When a neutral Sc-on-Al antisite in Sc3AlN4 (Pmmm) (under +0.75% of biaxial strain in the (100) plane ({110} on the underlying cubic axes), 32-atom cell) is calculated with GGA-PBEsol, the calculated HOMO-LUMO energy gap ΔEHL is 0.090 eV.